DFT results

We ran PW6B95-D3(BJ)//ωB97X-D3(BJ) on the gas-phase formation of GeCl₂(CH₂CH₃)₂ and Zn(C₂H₅)Cl from GeCl₃CH₂CH₃ and Zn(C₂H₅)₂ via ligand exchange (remark: not checked against measurements) and found that its reaction enthalpy at 298 K is -101.2 kJ/mol. We ran hybrid DFT (HSE06) on Zn hopping between interstitial positions in zircon-type hafnium silicate (path: the lowest for long-range travel along one line, charge 0) (remark: not checked against measurements) and found that its migration barrier is 0.66 eV, its migration volume (positive if pressure raises the barrier) is -1.1 Å³, its slope of the migration barrier with tensile biaxial strain in the (001) plane is -126 meV/% and its slope of the migration barrier with tensile strain under uniaxial stress along [100] is -60 meV/%. When a loss peak (mostly the bend of NH bonded to two Si) in the infrared difference spectrum (after less before, reacting groups only, field normal to the surface, 20 cm-1 line width) of the step Ru(dmbd)(CO)3 → Ru(dmbd)(CO)2* + CO (dmbd = 2,3-dimethylbutadiene) on β-Si3N4(0001) with 6.0 NH2 and 6.0 NH per nm² (1.5 nm² cell) is calculated with r²SCAN+rVV10 (remark: such values missed their lab check in r2SCAN+rVV10; the product may have lower forms), the harmonic wavenumber is 1226 cm-1. We ran hybrid DFT (HSE06) on a Rh dopant on a Ga site in cubic gallium phosphide (μ_tot(q = 0) = 2 μB, μ_tot(q = -1) = 3 μB, q = 0 in a metastable atomic configuration) (remark: such energies were too low in their lab check) and found that its vertical emission energy if radiative (electron capture at charge 0) is 1.14 eV, its vertical photoionization energy (electron release from charge -1) is 1.51 eV, its vertical emission energy if radiative (hole capture at charge -1) is 0.75 eV and its vertical photoionization energy (hole release from charge 0) is 1.11 eV. We ran ωB97M-V//ωB97X-D3(BJ) on gaseous YCp2H (name: bis(cyclopentadienyl)hydridoyttrium) (remark: not checked against measurements) and found that its vertical ionization energy is 8.48 eV, its adiabatic ionization energy (the cation is rearranged) is 7.07 eV, its adiabatic electron affinity is 0.15 eV and its anion vertical detachment energy is 0.26 eV. When the band of the umbrella of CH3 bonded to Pt (the higher in wavenumber of 2 such; one mode per cell) at the reacting site after the step Pt(MeCp)Me3 → C9H15Pt* + H* (Pt(MeCp)Me3 dissociates at a C-H bond of the ring's methyl) on Ir(111), with a quarter layer of O in fcc hollows (2×2) (1.0 nm² cell) is calculated with DFT (PBEsol) (remark: not checked against measurements; the product may have lower forms), the infrared intensity (per cell, field normal to the surface) is 23 km/mol. We ran DFT (r2SCAN) on a defect pair of H at an interstitial site and a Sr dopant on a Hf site in HZO (space group #7) (chemically ordered alloy, most stable configuration at every charge state) (remark: not checked against measurements) and found that its relaxation volume (charge -3, Fermi level at the valence band top) is 17.5 Å³, its relaxation volume (charge -3, Fermi level at the conduction band bottom) is 11.3 Å³, its slope of the formation energy with tensile biaxial strain in the (001) plane (charge -3, Fermi level at the valence band top) is -199 meV/% and its slope of the formation energy with tensile strain under uniaxial stress along [100] (charge -3, Fermi level at the valence band top) is -10 meV/%. We ran hybrid DFT (HSE06) on a regular Si-Si bond with added H and F near the interface of Si4O5N2 on Si(001) (1.0 Å into the Si from interface 1) (remark: one site in one model; its rebonding leaves an atom further out short of a bond; the defect moves or rebonds away from this site; this method missed its lab check) and found that its isotropic Si-29 hyperfine coupling of the atom with the most spin (charge state +1) is -106.2 MHz. When the ligand transfer F* + Ga(NMe2)3 → NMe2* + GaF(NMe2)2, which hands NMe2 to a top Zn atom (originally bonded to 4 F and 1 O) on fluorinated wurtzite ZnO(101̄0) with 11.9 F/nm² (A = 1.34 nm² per surface cell) is calculated with RPBE//r²SCAN+rVV10 (remark: not checked against measurements; the surface is metastable, as it has a lower form), the adsorption energy before reaction (negative if bound) is 0.26 eV and the reaction energy (from the separated reactants to the separated products) is -0.44 eV. We ran DFT (PBEsol) on the (44-81) twin boundary in WC-type TaN (remark: not checked against measurements; a lower structure may exist) and found that its grain boundary energy is 2.700 J/m². When a defect pair of H at an interstitial site and a C vacancy in 4H-silicon carbide (k configuration on the C sublattice, M(q = +1) = 0 μ_B, M(q = 0) = 1 μ_B) is calculated with hybrid DFT (HSE06), the mass-weighted displacement ΔQ between the charge states (+1/0) is 1.11 amu^½ Å and the largest displacement of an atom between the charge states (+1/0) is 0.12 Å. We ran r²SCAN on r²SCAN+rVV10 geometries on a surface In atom (bonded to 3 As, and to Br of the adsorbate; 0.3 Å below the adsorbate-free surface's top heavy atom) beside reacted HBr (split into Br (on In) and H (on As)) on clean In₀.₅Ga₀.₅As(110) (surface concentration Γ = 0.69 nm⁻²) (remark: the alloy is an ordered stand-in; other products may be lower) and found that its Bader charge of In (ground state) is 0.92 e and its Bader charge of In (with the core hole, counting its charge) is 1.03 e. When an In atom (bonded to 4 O; to 5 O without the defect; 2.31 Å from the defect) at an O vacancy (charge +2; the missing O was bonded to 3 In and 1 Zn; nearest metals In at 2.3 Å, In at 2.3 Å, In at 2.6 Å, Zn at 2.7 Å and In at 3.3 Å) in a-InZnO (In:Zn = 2:1) is calculated with HSE06 on r²SCAN geometries (remark: such values missed their lab check, which had only other elements; a learned potential made the glass; includes a lasting rearrangement of the glass), the quadrupole coupling C_Q of ¹¹⁵In is 231 MHz. We ran DD-r²SCAN on a defect pair of an O vacancy and a C dopant on an O site in monoclinic hafnium oxide (O sites with 4 Hf ligands, mean bond length 2.20 Å, and 3 Hf ligands, mean bond length 2.08 Å, net spin moment 1 μB when the charge is +1 and 0 μB when it is 0) (remark: one charge is never the lowest (negative U); the host also self-traps holes; such barriers missed their lab check, and real ones can be far lower) and found that its Marcus capture barrier (hole capture at charge 0) is 0.74 eV. When an ordered monolayer of the carboxylic acid C8H8O2 (R-COOH → RCOO* + ½ H2, R = benzyl) on pristine (0001) facet of Co (coverage 3.17 molecules nm⁻², 1 per surface cell) is calculated with BEEF-vdW on rev-vdW-DF2 geometries (remark: not checked against measurements; uncertain by about 0.2 μB), the change in the ferromagnetic slab's spin moment on coating is 0.1 μB per molecule. When In on Sn's site in rutile SnO2 (space group P42/mnm) (charge +1, spin 1, about C2v symmetry, nucleus: Sn with 6 O at 2.04 to 2.07 Å, 4.76 Å from the atom with the most spin, mean of 2 alike) is calculated with r²SCAN on HSE06 geometries, the net spin on the atom (in its Voronoi cell) is -0.001 electrons. When dissociative electron ionization of gas-phase LaCl₃(py) in which the charge goes to the released pyridine, with neutral LaCl₃ and 2 outgoing electrons (py: pyridine) is calculated with B2GP-PLYP-D3(BJ)//ωB97X-D3(BJ) (remark: not checked against measurements), the thermochemical threshold energy at 0 K is 10.64 eV. We ran r²SCAN+rVV10 on the band of the Si-O stretch of O bonded to Hf and Si (mixed with the Hf-O stretch of O bonded to Hf and Si; one mode per cell) at the reacting site before the step O-HfCl2(OH)* + H2O → O-HfCl(OH)2* + HCl (earlier: HfCl4 binds at O-H and loses Cl as HCl, then H2O replaces the grafted group's Cl with OH, releasing HCl) on α-cristobalite SiO2(101) with 4.9 single silanols per nm² (1.6 nm² cell) (remark: such values missed their lab check in r2SCAN+rVV10) and found that its harmonic wavenumber is 1016 cm-1 and its harmonic wavenumber with D in place of H is 1024 cm-1. When the reaction Mo(CO)4* → Mo(CO)3* + CO* on Mo/Si-terminated tetragonal MoSi2(110) is calculated with harmonic transition-state theory on RPBE//rev-vdW-DF2, the log10 of the backward rate constant in s⁻¹ (300 °C, per site at unit coverages) is 6.9. When interstitial H near the interface of nitrided SiO2 on the polar faces of 4H-SiC (0.2 Å into the amorphous SiO2 from interface 2, the C face, (000-1), of 4H-SiC against nitrided SiO2, bonded to 1 N at charge +1, bonded to 1 C at charge -1) is calculated with hybrid DFT (HSE06) (remark: one site in one model; includes a wider rearrangement of the stack; its rebonding leaves an atom further out short of a bond; this method missed its lab check; includes rebonding), the mass-weighted displacement ΔQ between the charge states (+1/-1) is 10.8 amu^½ Å. When a surface Ge atom (bonded to 3 Ge, and to O of the adsorbate; 0.4 Å below the adsorbate-free surface's top heavy atom) beside the adsorbed product of the step H2O → OH* + H* (H2O dissociates at a bond to H) on bare Ge(100), with buckled dimers (p(2×2)) (coverage 0.78 per nm²) is calculated with r²SCAN+rVV10 (remark: the product may have lower forms), the shortest bond length Ge-Ge is 2.45 Å, the longest bond length Ge-Ge is 2.51 Å and the bond length Ge-O (to the adsorbate) is 1.80 Å. We ran optB88-vdW//rev-vdW-DF2 on the reaction SiH3Cl* → SiH2Cl* + H* on Si-terminated MnP-type RhSi(011) (axes b < a < c) precovered with 4.4 PF3 per nm² (lateral cell area: 1.58 nm²) (remark: not checked against measurements; an adsorbed state may be short-lived) and found that its reaction energy (each species adsorbed separately) is -0.37 eV. When gaseous Bi2F10 in the saturated vapor over solid BiF5 (chain structure, space group I4/m, 1 formula unit per primitive cell) is calculated with rev-vdW-DF2 (remark: this method missed its lab check on differences between like compounds; melting and decomposition are ignored; the crystal's bond lengths may be wrong, to judge by measurements; this functional's sublimation energies depend on the pseudopotentials), the mole fraction (at the temperature where the vapor pressure is 1 Torr) is 0.99. We ran transition-state theory with Eckart tunneling on ωB97M-V//ωB97X-D3(BJ) on the gas-phase formation of SiH₂ClN(CH₃)₂ and SiH(CH₃)₃ from SiH₃N(CH₃)₂ and SiCl(CH₃)₃ via ligand exchange (remark: not checked against measurements) and found that its log10 of the reaction probability per collision (100 °C, high-pressure limit) is -28.5, its log10 of the reaction probability per collision (200 °C, high-pressure limit) is -23.8, its log10 of the reaction probability per collision (300 °C, high-pressure limit) is -20.7 and its log10 of the reaction probability per collision (400 °C, high-pressure limit) is -18.5.